Calculated properties

bare WC(0001), ending in W, ordered monolayer of the phosphonic acid C10H6F17O3P (R-PO(OH)2 → RPO3H* + ½ H2, R = 1H,1H,2H,2H-perfluorodecyl), surface density 3.42 molecules per nm², 1 in each cell / BEEF-vdW on rev-vdW-DF2 geometries (remark: this kind of calculation missed its lab check; such changes were mostly too negative) / work function difference (coated minus uncoated): -0.60 eV